DFT results

BaZrIn₃Sn₃ (space group P4mm, #99) / GGA-PBE / density of states within about 0.2 eV of the Fermi level 0.608 states/eV per atom
WNbS₂Te₂ (space group P6̄m2, #187) / LDA / density of states within about 0.2 eV of the Fermi level 0.662 states/eV per atom